First-principles data

When monoclinic Y₆As₅S (C2/m) is calculated with PET-MAD-S 1.6 (machine-learned potential), the volume is 24 Å³ per atom.

When tetragonal Al₅N₃P₂ (I4/mmm) (on the lattice of Al5N3As2) is calculated with PBEsol, the density of states within about 0.2 eV of the Fermi level is 0.204 states/eV per atom.

When Ti4FeAl5 (P4/mmm) is calculated with WC, the reflectance at 589 nm is 50.95 %, the refractive index at 589 nm is 3.209, the extinction coefficient at 589 nm is 2.908, the refractive index at 193 nm is 1.730 and the extinction coefficient at 193 nm is 2.619.

When wurtzite AlN (P63mc) is calculated with MS2, the mean electron effective mass is 0.30 electron masses.

When V4CrRu (P4/mmm) (on the lattice of V4WRu) is calculated with PBEsol, the density of states within about 0.2 eV of the Fermi level is 0.668 states/eV per atom.

We ran TM on orthorhombic RhNb₂ (Fmmm) and found that its density of states within about 0.2 eV of the Fermi level is 0.999 states/eV per atom and its mean Fermi velocity is 4.262 10⁵ m/s.

We ran PBEsol on orthorhombic VB (Pnma) and found that its density of states within about 0.2 eV of the Fermi level is 0.266 states/eV per atom.

When trigonal Rb₃Cl₂Br (P3̄m1) is calculated with PBEsol, the density is 3.075 g/cm³, the mean distance to the nearest neighbour is 3.304 Å, the lattice constant a is 4.695 Å, the lattice constant c is 11.52 Å and the mean distance from the Rb site to its 6 nearest neighbours is 3.322 Å.